DFT results

| crystal | space group | system | theory | remark | highest phonon wavenumber at q = 0 (without LO–TO splitting) [cm-1] |
|---|---|---|---|---|---|
| orthorhombic FePtNi$_{2}$ | Pmma, No. 51 | - | PET-OMat-S (machine-learned potential) | without LO-TO splitting | 244 |
| NbPdGe | P4/nmm | - | PET-MAD-S 1.6 (machine-learned potential) | without LO-TO splitting | 274 |
| tetragonal ordered Cd$_{0.5}$Hg$_{0.5}$S | P-4m2, No. 115 | - | MACE-MPA-0 (machine-learned potential) | without LO-TO splitting | 255 |
| Bi4Sb | I4/mmm | - | PBE+D3 | without LO-TO splitting | 76 |
| tetragonal BaAl$_{2}$ZrO$_{6}$ | P4/mmm, No. 123 | - | SevenNet-0 (machine-learned potential) | without LO-TO splitting | 883 |
| monoclinic PtNiCu$_{2}$ | C2/m, No. 12 | - | EAM (force field) | without LO-TO splitting | 285 |
| trigonal Na$_{3}$Cl$_{2}$I | P-3m1, No. 164 | - | DFT (PBE) | without LO-TO splitting | 211 |
| KMgScN2 | P-4m2 | +2.4% uniaxial strain along [001] | PBE+rVV10L | without LO-TO splitting | 491 |
| tetragonal Y$_{2}$PtZn | P4/mmm, No. 123 | under biaxial strain of -0.5% in the (001) plane | DFT (PBEsol) | without LO-TO splitting | 188 |
| orthorhombic Pb$_{2}$HfTiO$_{6}$ | Pmm2, No. 25 | - | PET-MAD-S 1.6 (machine-learned potential) | without LO-TO splitting | 714 |
| orthorhombic TiSiO$_{4}$ | Cmmm, No. 65 | - | SevenNet-0 (machine-learned potential) | without LO-TO splitting | 843 |
| LiAlS2 | Pmmm | - | DFT (PBEsol) | without LO-TO splitting | 512 |
| rhombohedral SnSi$_{5}$C$_{6}$ | R3, No. 146 | - | GFN1-xTB (tight binding) | without LO-TO splitting | 785 |
| Ca2PbZrO6 | Fm-3m | on the lattice of Sr2PbZrO6 | DFT (PBEsol) | without LO-TO splitting | 800 |
| InLiO | P4/mmm | +1.6% biaxial strain in the (110) plane | PET-MAD-S 1.6 (machine-learned potential) | without LO-TO splitting | 365 |
| rhombohedral H$_{2}$TaNbO$_{6}$ | R3, No. 146 | - | MACE-MPA-0 (machine-learned potential) | without LO-TO splitting | 1251 |